Calculated properties

anti-CdI2-type Ti2O in P-3m1 by DFT (r2SCAN) → lattice constant a 2.953 Å, lattice constant c 4.810 Å, density 5.108 g/cm³, mean distance to the nearest neighbour 2.139 Å; vs expt.: a = 2.959 Å (anti-CdI2 type, 298 K), density = 5 g/cm³ (hexagonal, X-ray density)
VTiHfN3 in P3m1, trigonal, (0001) in-plane biaxial strain of +0.8% by DFT (r2SCAN) → lattice constant a 3.091 Å, lattice constant c 7.286 Å, density 8.796 g/cm³, mean distance to the nearest neighbour 2.139 Å, shortest distance from Hf to its first shell of neighbours 2.187 Å, longest distance from Hf to its first shell of neighbours 2.218 Å
Mo4Ta in I4/m, tetragonal, (001) in-plane biaxial strain of +3.6% by DFT (r2SCAN) → lattice constant a 7.361 Å, lattice constant c 3.107 Å, density 11.14 g/cm³, mean distance to the nearest neighbour 2.783 Å, shortest distance from Mo to its first shell of neighbours 2.773 Å, longest distance from Mo to its first shell of neighbours 2.825 Å
Mg4STe3 in Pmn21 by hybrid DFT (HSE06) → lattice constant a 8.873 Å, lattice constant b 7.676 Å, lattice constant c 7.186 Å, density 3.475 g/cm³, mean distance to the nearest neighbour 2.589 Å, mean distance from S to its 4 nearest neighbours 2.476 Å